Sc_Mo in free-standing monolayer 2H-MoS$_2$; HSE06 (remark: not checked against measurements); formation energy of the neutral defect relative to bulk hcp Sc and bulk bcc Mo: 0.71 eV